Simulation summary

zinc blende SiGe, V_Si center, an ordered alloy, charge -2, spin 1, about C3v symmetry, nucleus: Ge with 4 Si at 2.40 to 2.41 Å, 4.1 Å from the atom with the most spin, mean of 3 alike
functional: PBEsol on HSE06 geometries
remark: the ground state is unsure; the isotropic part lacks core polarization
⁷³Ge isotropic HF parameter a: -3.72 MHz
anisotropic ⁷³Ge hyperfine coupling constant b (A∥ = a + 2b): -0.65 MHz

rutile germanium dioxide in P42/mnm, V_Ge-H_i, charge -2, spin 1/2, about Cs symmetry, nucleus: Ge with 6 O at 1.76 to 1.97 Å, 1.91 Å from the atom with the most spin
functional: r²SCAN on HSE06 geometries
remark: the isotropic part lacks core polarization
⁷³Ge isotropic HF parameter a: 10.6 MHz
anisotropic ⁷³Ge hyperfine coupling constant b (A∥ = a + 2b): 0.34 MHz

silicon, Ge_Si-Co_i, charge +1, spin 1, about C2v symmetry, nucleus: Ge with 4 Si at 2.39 to 2.43 Å and 1 Co at 2.77 Å, part of the defect, 2.77 Å from the atom with the most spin
functional: PBEsol on HSE06 geometries
remark: the isotropic part lacks core polarization
⁷³Ge isotropic HF parameter a: -2.87 MHz
anisotropic ⁷³Ge hyperfine coupling constant b (A∥ = a + 2b): 0.47 MHz

diamond-cubic Ge in Fd-3m, N on Ge's site, at the measured lattice, charge 0, spin 1/2, about C3v symmetry, nucleus: Ge with 4 Ge at 2.45 to 2.48 Å, 4.21 Å from the atom with the most spin, mean of 6 alike
functional: HSE06
remark: probably depends on the cell's size; sensitive to the k-mesh; rough, as it's sensitive to the k-mesh; the isotropic part lacks core polarization
⁷³Ge isotropic HF parameter a: -14.2 MHz
anisotropic ⁷³Ge hyperfine coupling constant b (A∥ = a + 2b): -0.61 MHz

quartz (silica) in P3221, Ge_Si-Ge_Si, charge -1, spin 1/2, about C1 symmetry, nucleus: Ge with 4 O at 1.79 to 1.92 Å, part of the defect and with the most spin
functional: DD-PBE0 on HSE06 geometries
remark: this charge is never the stable one; the isotropic part lacks core polarization
⁷³Ge isotropic HF parameter a: -642 MHz
anisotropic ⁷³Ge hyperfine coupling constant b (A∥ = a + 2b): -13.0 MHz